Calculated properties

We ran PBEsol on HSE06 geometries on Os on Si's site in α-quartz SiO2 (P3221) (charge +1, spin 1/2, about C2 symmetry) and found that its sum of O atomic spin populations is 0.40 electrons, its sum of Os atomic spin populations is 0.58 electrons and its sum of Si atomic spin populations is 0.02 electrons.